Crystal	Space group	Case	Functional	Remark	Result
Na2ZnBr4	Pnma	-	r2SCAN+rVV10	-	density 3.56 g/cc; energy relative to the most stable decomposition products -2 meV atom⁻¹; energy of cohesion 2.87 eV per atom
monoclinic ScO2 (scandium dioxide)	C2/m	(11-1) facet	r2SCAN	-	VBM depth below vacuum 5.7 eV
monoclinic O22 Si4 Sr4 Ti5	C2/m	neutral vacancy on the O sublattice (V_{O})	r2SCAN	unsure	change in net magnetic moment per vacancy 0.00 μB
FePd6Bi	Fm-3m	-	r2SCAN	-	calculated band gap 0.0 eV
cubic Al1 C4 Zr3 (211)	Pm-3m	-	r2SCAN	-	specific surface energy 1.8 J m⁻²
tetragonal barium peroxide (001)	I4/mmm	slab: large	the study of adsorption in HSE06+D4 (starting from r2SCAN's structures)	-	F adsorption energy (HSE06+D4) 1.176 eV
rhombohedral In1 O3 Sc1	R-3	start: r²SCAN	GW (G0W0@r2SCAN)	-	calculated band gap 5.3 eV
monoclinic O7 Sc2 Ti2	C2/m	-	r2SCAN, quasi-harmonic to first order	-	mean linear thermal expansion coefficient at 300 K from r2SCAN 2.6 ppm/°C; mean linear CTE (300–1000 K, r2SCAN) 4.0 ppm/°C; average Grüneisen parameter at 300 K (r2SCAN) 0.48; r2SCAN thermal pressure coefficient at 300 K 1.12 MPa/K
L21 Ni2NbSn	-	-	r2SCAN	-	formation energy per atom -0.2 eV per atom
orthorhombic Fe1 Hf1 Si1	Pnma	-	r2SCAN	-	density 9.77 g/cc; energy relative to the most stable decomposition products -61 meV atom⁻¹; energy of cohesion 5.95 eV per atom; total DOS at the Fermi energy 0.20 per eV per atom
orthorhombic Cu2 Gd1	Imma	-	r2SCAN	-	density 8.78 g/cc; energy relative to the most stable decomposition products -14 meV atom⁻¹; energy of cohesion 4.14 eV per atom; total DOS at the Fermi energy 0.59 per eV per atom
cubic Mg15 Pt1 S16	Im-3m	-	r2SCANh	-	formation energy per atom -1.6 eV per atom
InS	I4/mmm	interstitial As	a hydrogen-like model (on r2SCAN's band mass)	a hydrogen-like estimate	donor ionisation energy (E_C − E_D) 0.00 eV
hexagonal Pb3 Th5	P6_3/mcm	-	r2SCAN	-	magnetic moment per atom 0.0 μ_B/atom
tetragonal Bi1 La4 Te3	I4/mmm	H at an interstitial site (H_{i})	r2SCAN+rVV10	-	H binding energy (one added atom) 0.01 eV; volume change on inserting one H atom 1.2 Å^3; ΔM_tot of the cell on adding one H atom 0.00 μB
tetragonal ZrF4 (zirconium tetrafluoride)	I4/mmm	(105) facet	r2SCAN+rVV10	-	specific surface energy 0.3 J m⁻²